Computed values

ferroelectric orthorhombic hafnium(IV) oxide, substitutional Ta impurity at the Hf site, charge 0, spin 1/2, about C1 symmetry, nucleus: O with 1 Ta at 2.13 Å and 3 Hf at 2.13 to 2.23 Å, 2.13 Å from the atom with the most spin by HSE (remark: the electron may be partly the host's own) → principal component of A(¹⁷O) with the smallest absolute value 4.67 MHz, principal component of A(¹⁷O) with the second-largest magnitude 6.42 MHz, largest-magnitude principal value of the ¹⁷O hyperfine tensor -8.08 MHz, core correction A_1c to the ¹⁷O Fermi-contact hyperfine coupling 1.90 MHz
interstitial oxygen near the interfaces of SiO₂ with the two polar faces of 4H-SiC (model 3), 0.7 Å into the amorphous SiO2 from interface 1, the Si face, (0001), of 4H-SiC against SiO2, bonded to 1 C + 1 Si at charge +2, bonded to 2 Si at charge -2 by HISS (remark: one site in one model; a metastable level in HSE06; the same calculation in HSE06 missed its lab check) → E_t − E_v (+2/+1), 4H-SiC 0.93 eV, E_t − E_v (+1/0), 4H-SiC 0.58 eV
gas-phase ligand exchange between Ti(C₂H₅)Cl₃ and Zn(C₂H₅)₂ to form Ti(C₂H₅)₂Cl₂ and Zn(C₂H₅)Cl by PW6B95-D3(BJ)//ωB97X-D3(BJ) (remark: not checked against measurements; the saddle lies below the separated products; a lower saddle may exist) → 298 K activation enthalpy for the singlet channel measured from the separated-reactant asymptote -6.0 kJ mol⁻¹
bare Cu(111) surface, N atom (in NH; bonded to H, and to 3 Cu of the surface) of the adsorbed product of the step NH2* → NH* + H* (earlier: NH2 is adsorbed alone), adsorbed at an areal density of 1.14/nm² by RPBE ΔSCF on r2SCAN+rVV10 geometries (remark: the product may have lower forms) → E_B(N 1s) (E_F = 0, calibrated to one experimental line) 396.45 eV
6.25 cat.% Y-doped tetragonal (P42/nmc) HfO₂ with charge-compensating vacancies on 1.56% of the oxygen sites and the dopants filling consecutive cation planes perpendicular to the c axis of the polar phase, Hf₃₀Y₂O₆₃ supercell, zero stress by r²SCAN (remark: the same calculation in r2SCAN+rVV10 missed its lab check) → total energy relative to the ferroelectric orthorhombic phase (Pca21) 40.5 meV per formula unit
ordered Sc₀.₁₂₅Al₀.₈₇₅N (space group Cm), interstitial P atom, ordered phase of the alloy by DD-RSH-CAM (remark: a lower state may be missing; not converged with the cell's size; this method missed its lab check) → trap depth E_c − E_t (0/-) 2.24 eV
Lu-doped polar orthorhombic Hf₀.₅Zr₀.₅O₂ (Pca2₁) with Lu on 6.25% of cation sites and charge-compensating vacancies on 1.56% of O sites, (111) film, -2% biaxial strain, Hf₁₅Zr₁₅Lu₂O₆₃ SQS cell, homogeneous polarization switching with polar and spacer layers interchanged by r²SCAN (remark: not checked against measurements) → energy barrier for polarization reversal 45.0 meV per formula unit, energy offset of the reversed-polarization state from the starting state, without dopant migration 17.5 meV per formula unit, c-axis spontaneous polarization, half the polarization change on switching 51.6 μC/cm2
ZrCp(NMe2)3 adsorbed on hydroxylated bixbyite In2O3(111), with 3.4 bridging OH per nm², adsorbed without dissociation, 0.56/nm² by ωB97M-V//r2SCAN+rVV10 (remark: not checked against measurements; a bond of the surface opens) → binding energy to the surface (negative if bound) -1.88 eV
HfF₄ (1̄11), reaction Hf* + F* + SiH4(g) → HfH* + SiH3F(g) at a top Hf atom (originally bonded to 6 F), in-plane supercell area: 1.78 nm2 by RPBE//r2SCAN+rVV10 (remark: not checked against measurements) → reaction energy of the ligand uptake step 0.71 eV
amorphous In-Zn oxide (In:Zn = 1:2), O atom (neighbours Zn at 1.91 Å (which has 4 O), In at 2.09 Å (6 O), In at 2.10 Å (6 O)), defect-free, quenched sample 5 by r²SCAN (remark: not checked against measurements; a learned potential made the glass) → ΔE_B(O 1s, initial state) with respect to the pristine-film O average -0.42 eV
non-crystalline SiOₓ of composition x = 1.5 (Si₄₄O₆₆ cell), reaction Si-O + NH3 → Si-NH2 + H-O of one molecule with one Si-O bond, attack on Si bonded to 3 O and 1 Si at one representative 1.62 Å bond, leaving O bonded to 2 Si, 150° bond angle at that O by r2SCAN on r2SCAN+rVV10 geometries (remark: barely checked against measurements; the glass is a bond-switching model; probably about 0.2 eV too low, to judge by coupled cluster on molecules) → E(TS) − E(free molecule) − E(empty glass) 2.13 eV, E_act with respect to the molecule's most favorable state next to the bond 2.43 eV
amorphous Ga-Zn-O with Ga:Zn = 1:1, Ga atom (bonded to 4 O; 3.91 Å from the defect) at interstitial H (charge -1; as H on metal; nearest metals Zn at 1.6 Å, Ga at 2.1 Å, Ga at 2.4 Å, Zn at 3.0 Å and Zn at 3.1 Å) by HSE06 on r2SCAN geometries (remark: such values missed their lab check; a learned potential made the glass; usually not the lowest form at this charge; the sign means little, as η is near 1) → C_Q (e²qQ/h) of ⁷¹Ga 10.3 MHz
gallium monoarsenide, substitutional C impurity at the As site adjacent to an As vacancy, charge +1, spin 1/2, about Cs symmetry, nucleus: Ga with 4 As at 2.45 to 2.47 Å, 3.99 Å from the atom with the most spin by r2SCAN on HSE06 geometries (remark: this charge is never the stable one) → site spin magnetisation (Voronoi-cell integration) 0.015 electrons
W-substitutional Ti in freestanding ML 2H-WTe₂ by rev-vdW-DF2 → most stable charge state for E_F at midgap -1 e
the reaction Al(N(CH3)2)3* → Al(N(CH3)2)2* + N(CH3)2* on Al-terminated θ-CuAl2(001) precovered with 15.9 Al per nm², 1.83 nm² cell by optB88-vdW//rev-vdW-DF2 (remark: the same calculation in rev-vdW-DF2 missed its lab check on clean surfaces' barriers; an adsorbed state may be short-lived; the surface itself rearranges) → activation barrier relative to the adsorbed reactant 0.73 eV
amorphous In-Ga-Zn oxide (In:Ga:Zn = 2:1:3), O atom (neighbours Ga at 1.85 Å (which has 4 O), In at 2.19 Å (6 O), In at 2.24 Å (6 O), In at 2.39 Å (6 O)), defect-free, quenched sample 1, 1 eV broadening, energy scale calibrated to ZnO's measured peak by r2SCAN with half a core hole (remark: not checked against measurements; a learned potential made the glass) → oxygen K-edge photoabsorption cross section at peak 1 of 3 1.27 Mb, maximum cross-section σ_max of O K-edge absorption peak 2 of 3 1.09 Mb, σ_abs at the 3rd of 3 O K-edge peaks 0.84 Mb